ordered RuGe0.2Si0.8 [P4/mmm], (110) slab, 8.3 Å thin film; PET-OMAD-S (machine-learned potential); surface energy γ 1.68 J/m^2
Fe6Ga [R-3m], (0001) slab, 5.7 Å thin film; PBEsol; surface energy γ 3.14 J/m^2
In2Ga3PSb4 [R3m], (11-20) surface, 8.7 Å film; r2SCAN; surface energy γ 0.38 J/m^2
ZrCoNiZn [F-43m], (110) surface, 8.5 Å film; MACE-MPA-0 (machine-learned potential); surface energy γ 1.56 J/m^2